Computed values

C4Cl4S3 (space group P-1), at 2 GPa; GW (G0W0@PBE); computed electronic band gap: 3.93 eV
Y2LaScS6 (space group C2/m); DFT-HSE06; computed electronic band gap: 1.56 eV
MgGaAlS3Se (space group Cm); r2SCAN0; computed electronic band gap: 4.25 eV
Ti3Co3Ge2Si (space group P-62m), -2% uniaxial strain along [11-20]; DFT-PBEsol; computed electronic band gap: 0.00 eV
β′-MoO3 (space group P21/c), at 4.5 GPa; DFT-PBEsol; computed electronic band gap: 1.77 eV [measured: MoO3 (Pnma) at ambient pressure: optical gap = 3.05 eV (approximate)]
Pb3CaO4 (space group Cmmm); DFT-HSE06; computed electronic band gap: 0.28 eV
IrMo4Al5 (space group P4/mmm); DFT-HSE06; computed electronic band gap: 0.00 eV
SnZrSe2Te2 (space group Cm), -2.4% biaxial strain in the (100) plane; MS1; computed electronic band gap: 0.00 eV